Calculated properties

| crystal | case | method | remark | result |
|---|---|---|---|---|
| wet-etch step in which aqueous F⁻ breaks the In-N bond of the InN cluster model InCl₂(H₂O)-NHIn(OH)₂(H₂O) | pathway with the entering group first bound to the metal, at 1 M etchant with 3 more explicit waters | PBE0-D3(BJ)/SMD//B3LYP-D4 | this method missed its lab check; includes the metal's uptake of water; the metal may hold too few waters; forms with a further bridge, which can be much lower, were left out | Gibbs energy change ΔG for forming the prereaction complex from the separated reactants at 25 °C -11.7 kJ/mol; ΔG‡(TS1) vs. separated reactants (In–F formation, 25 °C) 14.3 kJ/mol; relative Gibbs energy ΔG of the intermediate (bond uncleaved, incoming non-water group bound to the metal, 25 °C, separated reactants as zero) -18.8 kJ/mol; ΔG of TS2 vs. separated reactants (In–N cleavage, 25 °C) 50.0 kJ/mol; G_rel of the product complex (25 °C, reference: infinitely separated reactants) -25.0 kJ/mol |
| silicon oxidation by aqueous H₂O₂ in the cluster approximation (Si-Si bond of SiH₂(SiH₃)-SiH₃) | stepwise oxidation mechanism, 4 additional explicit waters, etchant concentration 1 mol/L | DLPNO-CCSD(T)/CBS//B3LYP-D4 plus ωB97M-V/SMD solvation | this method missed its lab check | Gibbs energy change ΔG for forming the prereaction complex from the separated reactants at 25 °C 30.7 kJ/mol; G_rel (intermediate, scissile bond intact, 25 °C, zero at separated reactants) 107.4 kJ/mol; relative Gibbs energy of TS2 at 25 °C (forming Si–O, breaking Si–Si and O–O, separated reactants = 0) 124.4 kJ/mol; G_rel of the product complex (25 °C, reference: infinitely separated reactants) -472.9 kJ/mol |
| water-induced Si–N bond scission in aqueous SiF₃-NHBH₂ (a molecular model of SiBN) | extra explicit H2O: 3, medium: pure water, mechanism: associative | PBE0-D3(BJ)/SMD//B3LYP-D4 | this method missed its lab check | Gibbs energy change ΔG for forming the prereaction complex from the separated reactants at 25 °C 20.9 kJ/mol; G(first intermediate, adduct) − G(separated reactants) at 25 °C 4.9 kJ/mol; ΔG(separated reactants → TS2) at 25 °C with 3 H transfers in TS2 47.6 kJ/mol; free energy of intermediate 2 (an adduct) with respect to the isolated reactants at 25 °C 18.1 kJ/mol; G_rel of the product complex (25 °C, reference: infinitely separated reactants) -29.9 kJ/mol |
| the aqueous cleavage of the Si-C bond of Si(OH)3-C6H5 (a cluster model of a low-k film, as made or after a plasma) by HF | 3 further explicit waters, etchant at 1 mol/L, direct path with no adduct | PBE0-D3(BJ)/SMD//B3LYP-D4 | this method missed its lab check | Gibbs energy change ΔG for forming the prereaction complex from the separated reactants at 25 °C 6.6 kJ/mol; Gibbs energy at 25 °C of the hydrogen-transfer transition state TS1 with respect to the infinitely separated reactants 115.3 kJ/mol; G_rel (intermediate, scissile bond intact, 25 °C, zero at separated reactants) 95.5 kJ/mol; Gibbs energy of the second transition state relative to the separated reactants (Si-F forms and Si-C breaks, 25 °C) 124.7 kJ/mol; G_rel of the product complex (25 °C, reference: infinitely separated reactants) -93.3 kJ/mol |
| the aqueous cleavage of the Si-N bond of Si(OPO(OH)2)(OH)2-NHSiH3 (a cluster model of nitride in phosphoric acid) by OH⁻ with N(CH3)4⁺ | 3 further explicit waters, etchant at 1 mol/L, its parts already together, associative path | LC-ωPBE-D3(BJ)/SMD//B3LYP-D4 | this method missed its lab check | Gibbs energy change ΔG for forming the prereaction complex from the separated reactants at 25 °C -94.0 kJ/mol; free energy of TS1 (Si–O formation with H transfer) relative to the isolated reactants at 25 °C -34.3 kJ/mol; ΔG of the adduct intermediate with respect to the separate reactants at 25 °C -101.2 kJ/mol; ΔG of TS2 vs. separated reactants (Si–N cleavage, 25 °C) -87.5 kJ/mol; G_rel of the product complex (25 °C, reference: infinitely separated reactants) -130.0 kJ/mol |
| H₂O₂-driven scission of the Hf–O bond of Hf(OH)₃–OZr(OH)₃, a cluster model of doped or mixed HfO₂, in aqueous solution without O–O scission | pathway with the entering group first bound to the metal, at 1 M etchant with 3 more explicit waters | r²SCAN-D4/SMD//B3LYP-D4 | this method missed its lab check; includes the metal's uptake of water; the metal may hold too few waters; forms with a further bridge, which can be much lower, were left out | Gibbs energy change ΔG for forming the prereaction complex from the separated reactants at 25 °C -73.4 kJ/mol; ΔG‡(TS1) vs. separated reactants (Hf–O formation, 25 °C) -60.2 kJ/mol; free-energy difference at 25 °C (first intermediate, with the bond intact and a non-water entering group attached to the metal, minus separated reactants) -88.2 kJ/mol; relative free energy of the bond-intact second intermediate bearing a new non-aqua ligand on the metal (25 °C, sum of isolated reactants set to zero) -113.6 kJ/mol; Gibbs free energy at 25 °C of the 3rd intermediate (bond uncleaved, newly coordinated non-aqua ligand on the metal) minus that of the isolated reactants -112.4 kJ/mol |
| wet-etch step in which aqueous F⁻ breaks the Si-Ge bond of the SiGe cluster model SiH₂(GeH₃)-GeH₃ | plus 2 explicit H2O, etchant conc. 1 M, proceeding associatively | r²SCAN-D4/SMD//B3LYP-D4 | this method missed its lab check | Gibbs energy change ΔG for forming the prereaction complex from the separated reactants at 25 °C 33.4 kJ/mol; ΔG‡(TS1) vs. separated reactants (Si–F formation, 25 °C) 54.5 kJ/mol; G(first intermediate, adduct) − G(separated reactants) at 25 °C 28.0 kJ/mol; Gibbs free energy of the second intermediate (bond cleaved, new group on the central atom) relative to the separated reactants at 25 °C 59.4 kJ/mol; free energy of the third intermediate, with the bond cleaved and a new group attached to the centre, with respect to the isolated reactants at 25 °C 58.2 kJ/mol; Gibbs free energy of the fourth transition state (H transfer) relative to the separated reactants at 25 °C 57.8 kJ/mol |
| Si–H bond breaking in the silicon cluster model SiH₂(SiH₃)–H by neutral HF and the H₃O⁺ cation in aqueous solution | 3 more waters included explicitly, 1 mol dm⁻³ etchant with its components already associated, proceeds directly with no adduct | ωB97M-V/C-PCM//B3LYP-D4 | this method missed its lab check | Gibbs energy change ΔG for forming the prereaction complex from the separated reactants at 25 °C 40.3 kJ/mol; G(TS) − ΣG(isolated reactants) at 25 °C for Si–F formation and Si–H scission with transfer of 3 H 110.1 kJ/mol; G_rel of the product complex (25 °C, reference: infinitely separated reactants) -42.9 kJ/mol |
| SiF₃-NHSiH₃ + H2O reaction in aqueous solution (Si–N cleavage, silicon nitride cluster model) | extra explicit H2O: 4, medium: pure water, mechanism: associative | ωB97M-V/SMD//B3LYP-D4 | this method missed its lab check | Gibbs energy change ΔG for forming the prereaction complex from the separated reactants at 25 °C 22.0 kJ/mol; G(first intermediate, adduct) − G(separated reactants) at 25 °C 9.8 kJ/mol; free energy of intermediate 2 (an adduct) with respect to the isolated reactants at 25 °C 9.3 kJ/mol; Gibbs free energy of TS3 (H transfer) relative to the separated reactants at 25 °C 12.0 kJ/mol; Gibbs free energy of the third intermediate (adduct) relative to the separated reactants at 25 °C -10.5 kJ/mol; G_rel of the product complex (25 °C, reference: infinitely separated reactants) -42.0 kJ/mol |
| aqueous-phase reaction of HF₂⁻ with GeH₂(GeH₃)-GeH₃ (Ge cluster model) that breaks the Ge-Ge bond | 1 M etchant, no further explicit water, direct path not via an adduct | ωB97M-V/C-PCM//B3LYP-D4 | this method missed its lab check; with so few waters the separated reactants lie too high, so the etchant seems too reactive | Gibbs energy change ΔG for forming the prereaction complex from the separated reactants at 25 °C 26.6 kJ/mol; ΔG(TS1) vs. separated reactants (Ge-F forms, Ge-Ge breaks, 25 °C) 130.2 kJ/mol; ΔG(separated reactants → intermediate) at 25 °C, with the bond cleaved and a new substituent on the central atom 120.6 kJ/mol; G_rel of the 2nd TS (H transfer, 25 °C, reference: reactants at infinite separation) 126.9 kJ/mol; G_rel of the product complex (25 °C, reference: infinitely separated reactants) 29.7 kJ/mol |
| aqueous oxidation of the Ge-Ge bond of Ge(OH)2-Ge on an edge of a ten-atom cage cut from germanium and capped with H, as on a (100) face (a cluster model of germanium) by HO2⁻ | stepwise oxidation mechanism, 3 additional explicit waters, etchant concentration 1 mol/L | r²SCAN-D4/SMD//B3LYP-D4 | this method missed its lab check | Gibbs energy change ΔG for forming the prereaction complex from the separated reactants at 25 °C -4.3 kJ/mol; ΔG‡(TS1) vs. separated reactants (Ge–O formation, 25 °C) 29.7 kJ/mol; ΔG of the adduct intermediate with respect to the separate reactants at 25 °C 7.2 kJ/mol; relative Gibbs energy of TS2 at 25 °C (forming Ge-O, breaking Ge-Ge and O-O, transferring H, separated reactants = 0) 20.4 kJ/mol; G_rel of the product complex (25 °C, reference: infinitely separated reactants) -357.7 kJ/mol |
| Si–Ge bond oxidation reaction between SiH(GeH₃)₂-GeH₃ (cluster representation of SiGe) and the aqueous H₂O₂/NH₃ system | stepwise oxidation mechanism, with 3 additional explicit waters, etchant as a preformed complex at 1 M | LC-ωPBE-D3(BJ)/SMD//B3LYP-D4 | this method missed its lab check | Gibbs energy change ΔG for forming the prereaction complex from the separated reactants at 25 °C 25.0 kJ/mol; ΔG‡(TS1) vs. separated reactants (Si–O formation, 25 °C) 69.3 kJ/mol; ΔG of the adduct intermediate with respect to the separate reactants at 25 °C 65.2 kJ/mol; Gibbs free energy of TS2 (Ge–O bond formation, Si–Ge and O–O bond cleavage) relative to the separated reactants at 25 °C 106.6 kJ/mol; G_rel of the product complex (25 °C, reference: infinitely separated reactants) -375.6 kJ/mol |
| SiO₂ etching by aqueous HF₂⁻ plus NH₄⁺ (cluster Si(OSiH₃)(OH)₂-OH, Si-O bond broken) | associative reaction path, 1 M etchant as a preformed complex, 3 added explicit waters | PBE0-D3(BJ)/SMD//B3LYP-D4 | this method missed its lab check | Gibbs energy change ΔG for forming the prereaction complex from the separated reactants at 25 °C 8.9 kJ/mol; free energy of TS1 (Si–F formation with H transfer) relative to the isolated reactants at 25 °C 44.1 kJ/mol; G(first intermediate, adduct) − G(separated reactants) at 25 °C 31.0 kJ/mol; free energy of intermediate 2 (an adduct) with respect to the isolated reactants at 25 °C 24.6 kJ/mol; Gibbs free energy of the third intermediate (adduct) relative to the separated reactants at 25 °C 31.6 kJ/mol; relative Gibbs energy of TS3 (Si-O scission, 25 °C, separated reactants = 0) 36.8 kJ/mol |
| the aqueous oxidation of the In-As bond of In(OH)2(H2O)-AsH2 (a cluster model of InAs) by H2O2 with H3O⁺ | 3 further explicit waters, etchant at 1 mol/L, its parts already together, multistep oxidation | ωB97M-V/C-PCM//B3LYP-D4 | this method missed its lab check; includes the metal's uptake of water; the metal may hold too few waters | Gibbs energy change ΔG for forming the prereaction complex from the separated reactants at 25 °C -82.7 kJ/mol; relative Gibbs free energy of INT1 vs. separated reactants (bond intact, oxidant split, no new non-water group on the metal, 25 °C) -333.8 kJ/mol; free energy of the second transition state (formation of the In–O bond) relative to the isolated reactants at 25 °C -311.7 kJ/mol; Gibbs energy of the second intermediate relative to the separated reactants (with the bond whole and a new group other than water on the metal after the oxidant has split, 25 °C) -334.8 kJ/mol |
| Ge–Ge bond-breaking reaction between water and GeH(OH)₂-GeH₃ (a cluster representing germanium) under aqueous conditions with NH₃ as the assisting species | plus 3 explicit H2O, etchant conc. 1 M, proceeding associatively | ωB97M-V/C-PCM//B3LYP-D4 | this method missed its lab check | Gibbs energy change ΔG for forming the prereaction complex from the separated reactants at 25 °C 16.4 kJ/mol; G(first intermediate, adduct) − G(separated reactants) at 25 °C 50.9 kJ/mol; relative Gibbs energy of TS2 (Ge-Ge cleavage, 25 °C, separated reactants = 0) 90.0 kJ/mol; Gibbs free energy of the second intermediate (bond cleaved, new group on the central atom) relative to the separated reactants at 25 °C 86.5 kJ/mol; Gibbs free energy of TS3 (H transfer) relative to the separated reactants at 25 °C 98.5 kJ/mol; G_rel of the product complex (25 °C, reference: infinitely separated reactants) 10.5 kJ/mol |
| the aqueous cleavage of the Ti-O bond of Ti(OH)3-OTi(OH)3 (a cluster model of TiO2) by acid hydrolysis with H3O⁺ | 2 further explicit waters, etchant at 1 mol/L, hydrolysis | LC-ωPBE-D3(BJ)/SMD//B3LYP-D4 | this method missed its lab check; includes the metal's uptake of water; the metal may hold too few waters; forms with a further bridge, which can be much lower, were left out | Gibbs energy change ΔG for forming the prereaction complex from the separated reactants at 25 °C -21.3 kJ/mol; free energy change from the separate reactants to the Ti-O bond-breaking transition state at 25 °C 12.9 kJ/mol; G_rel of the product complex (25 °C, reference: infinitely separated reactants) 8.5 kJ/mol |